Simulation summary

| Formula | Symmetry | System | Functional | Density of states within about 0.4 eV of the Fermi level [states/eV per atom] |
|---|---|---|---|---|
| InGaAs2 | Amm2 | Se substituting for As (next to 1 As and 5 In), 1 in 24 | DFT-PBEsol | 0.346 |
| Nb2GaC (niobium gallium carbide) | R3m, No. 160 | neutral gallium vacancy (V_Ga), 28 atoms/cell | DFT-PBEsol | 0.448 |